isolated neutral S–As atom pair, lowest state found, φ defined by V(r) = (Z_1Z_2e²/4πε_0r)φ(r) by scalar-relativistic r2SCAN (remark: not checked against measurements) → φ(r = 0.5 Å) 0.0692, φ(r = 0.6 Å) 0.0458, φ(r = 0.7 Å) 0.0308, φ(r = 0.8 Å) 0.0217, φ(r = 0.9 Å) 0.0158, φ(r = 1 Å) 0.0115
CH₃C(ads) → CH₂C(ads) + H(ads) on Al-terminated RuAl(100) by r2SCAN+rVV10//rev-vdW-DF2 (remark: the same calculation in rev-vdW-DF2 missed its lab check) → activation energy (Ea) relative to the adsorbed reactant state 0.78 eV
alpha-germanium selenide, Fe replacing Ge (Fe_Ge) by hybrid DFT (HSE06) (remark: this charge state isn't settled) → nearest-neighbour Fe–Se distance, charge state 0 2.49 angstrom, distance of the Fe atom from the lattice site, charge 0 0.66 angstrom, nearest-neighbour Fe–Se distance, charge state -2 2.50 angstrom, distance of the Fe atom from the lattice site, charge -2 0.19 angstrom
diamond cubic silicon in Fd3̄m, no. 227, Ga–Al complex (Ga_Si–Al_Si), charge -1, spin 1/2, about C3v symmetry, nucleus: Si with 4 Si at 2.35 to 2.36 Å, 6.09 Å from the atom with the most spin, mean of 3 alike by DD-PBE0 on HSE06 geometries (remark: the isotropic part lacks core polarization) → A_iso(²⁹Si) -13.6 MHz, silicon-29 dipolar hyperfine coupling constant (A∥ − A_iso)/2 -3.48 MHz